Computed values

r²SCAN gives the (110) surface of Hf3TaN (space group Pm-3m) (ending in HfTaN over 2 Hf) a workfunction of 3.16 eV.
HSE06 predicts that Ba_K in monoclinic VK3O3S (space group P21/m) (site 2e at 0.26 0.25 0.5) (remark: further charges may be stable) has a donor level (+/0) above E_v of 3.52 eV and a donor level (+/0) below E_c of 0.81 eV.
r2SCAN with HSE06 band edges predicts that Zn on Mg's site in Rb4Mg3H10 (space group Cmce) (site 4a at 0 0 0, in equilibrium with the phases into which the crystal would decompose) has a formation energy in the +2 charge state with the Fermi level at the valence band maximum of -2.20 eV, a formation energy in the 0 charge state with the Fermi level at the valence band maximum of 1.27 eV, a formation energy in the -1 charge state with the Fermi level at the valence band maximum of 5.98 eV and a formation energy in the -2 charge state with the Fermi level at the valence band maximum of 11.00 eV.
r²SCAN predicts that the (101) surface of tetragonal Zn12Dy (space group I4/mmm) (terminated by half a plane of Zn over DyZn4) has a workfunction of 4.06 eV.
r2SCAN with HSE06 band edges gives Vac_O in orthorhombic Ga6Ba2O11 (space group Pnnm) (site 8h at 0.18 0.55 0.16) (remark: further charges may be stable) a transition level (2+/0) above E_v of 2.77 eV and a transition level (2+/0) below E_c of 1.77 eV.
r²SCAN gives rock-salt tantalum carbide (space group Fm-3m) an E_form of -0.69 eV atom⁻¹. In experiments on TaC (Fm-3m), the formation enthalpy is -34.2 kcal/mol, or -0.742 eV/atom (NaCl type, 298 K).
r2SCAN with HSE06 band edges gives Vac_Zn in tetragonal Sn2ZnCdCu4S8 (space group P-42m) (in the growth that favours it most) (remark: further charges may be stable) a formation energy in the 0 charge state with the Fermi level at the valence band maximum of 2.22 eV and a formation energy in the -2 charge state with the Fermi level at the valence band maximum of 2.50 eV.
r²SCAN predicts that rhombohedral ZrY3O6 (space group R-3) has an E_form of -3.68 eV atom⁻¹.